Calculated properties

| compound | case | method | remark | initial-state chemical shift of the In 1s binding energy from its mean in the defect-free film [eV] | ΔE_B(In 1s, initial state) with respect to the same site in the defect-free cell [eV] |
|---|---|---|---|---|---|
| amorphous InGaZnO4 of low density (4.75 g/cm³) | In atom (bonded to 4 O; to 5 O without the defect; 2.17 Å from the defect) at an O vacancy (charge +2; the missing O was bonded to 1 In, 1 Ga and 1 Zn; nearest metals Zn at 1.9 Å, In at 2.2 Å, Ga at 2.5 Å, Ga at 3.2 Å and Ga at 3.3 Å) | r2SCAN | not checked against measurements; a learned potential made the glass; without the cell's charged background, about 0.2 eV higher per unit of positive charge; with the core hole its sign may differ | 0.24 | 0.95 |